First-principles data

Calculations on Na$_{2}$GaAlSe$_{4}$ in I$\bar{4}$2m, No. 121 with DFT-HSE06 yield a formation energy of -1.06 eV per atom.

Calculations on LaY$_{3}$N$_{4}$ in Pmn2$_{1}$, No. 31 with DFT-r2SCAN yield a formation energy of -1.73 eV per atom.

With r2SCAN+rVV10, we obtain for Ni$_{2}$SnI$_{6}$ in R3m, No. 160 a formation energy of -0.35 eV per atom.

Calculations on K$_{2}$PdAu$_{2}$ in Cmce, No. 64 with optB86b-vdW yield a formation energy of -0.27 eV per atom.

With r2SCAN+rVV10, we obtain for RbLiCN2 in P4/nmm a formation energy of -0.68 eV per atom.

With DFT-r2SCAN, we obtain for Li$_{2}$PdPtIn in R3m, No. 160 a formation energy of -0.56 eV per atom.

With DFT-r2SCAN, we obtain for Al$_{2}$V$_{4}$O$_{13}$ in C2/m, No. 12 a formation energy of -2.69 eV per atom.

Calculations on ZnBeSiO$_{4}$ in I$\bar{4}$, No. 82 with DFT-r2SCAN yield a formation energy of -2.61 eV per atom.

With DFT-r2SCAN, we obtain for Rb$_{2}$Zr$_{6}$O$_{6}$N$_{3}$ in P6$_{3}$/mcm, No. 193 a formation energy of -2.59 eV per atom.

Calculations on Ba$_{2}$Sr$_{2}$ZrW$_{3}$O$_{6}$N$_{6}$ in R$\bar{3}$m, No. 166 with r2SCAN+rVV10 yield a formation energy of -2.13 eV per atom.

With DFT-r2SCAN, we obtain for Ta$_{2}$N$_{3}$ in P$\bar{3}$m1, No. 164 a formation energy of -0.97 eV per atom.

Calculations on KSb$_{3}$O$_{8}$ in P$\bar{3}$m1, No. 164 with DFT-HSE06 yield a formation energy of -1.36 eV per atom.

With r2SCAN+rVV10, we obtain for HgBe7Te8 in Pm a formation energy of -0.39 eV per atom.

Calculations on LiNb$_{8}$O$_{9}$ in Pmmm, No. 47 with DFT-r2SCAN yield a formation energy of -2.20 eV per atom.

Calculations on Ga$_{4}$Si$_{9}$P$_{10}$Te$_{3}$ in P4$_{2}$/mmc, No. 131 with r2SCAN+rVV10 yield a formation energy of -0.16 eV per atom.

With r2SCAN+U+rVV10, we obtain for Cr2TiO8 in P-3m1 a formation energy of -1.99 eV per atom.

With DFT-r2SCAN, we obtain for YAu$_{3}$Zn$_{2}$ in P$\bar{3}$m1, No. 164 a formation energy of -0.56 eV per atom.

With DFT-r2SCAN, we obtain for PdIn$_{3}$ in I$\bar{4}$, No. 82 a formation energy of -0.31 eV per atom.

With DFT-r2SCAN, we obtain for LuZr$_{3}$N$_{4}$ in Pm$\bar{3}$m, No. 221 a formation energy of -1.97 eV per atom.

With DFT (LDA), we obtain for ZrAuIn in F$\bar{4}$3m, No. 216 a formation energy of -0.57 eV per atom.

Calculations on SrZrSb in P4/nmm with r2SCAN+rVV10 yield a formation energy of -0.88 eV per atom.

With r2SCAN+rVV10, we obtain for W2NbCuSe6 in P6_3/mcm a formation energy of -0.61 eV per atom.

Calculations on Ti$_{15}$P$_{2}$S$_{31}$ in R3m, No. 160 with HSE06+D3 yield a formation energy of -1.29 eV per atom.

Calculations on Er$_{3}$Zr$_{3}$RuPd$_{2}$ in P$\bar{6}$2m, No. 189 with DFT-r2SCAN yield a formation energy of -0.52 eV per atom.